Calculated properties

1. reduced-density amorphous InGaZnO4 (ρ = 5.24 g cm⁻³), O atom (bonded to 3 In and 1 Zn; 3.28 Å from the defect) at an O vacancy (charge +2; the missing O was bonded to 2 In and 1 Ga; nearest metals In at 2.4 Å, Ga at 2.5 Å, In at 2.6 Å, Ga at 3.2 Å and In at 3.4 Å): LAK on r2SCAN geometries (remark: such values missed their lab check; a learned potential made the glass) NQCC C_Q for ¹⁷O 2.65 MHz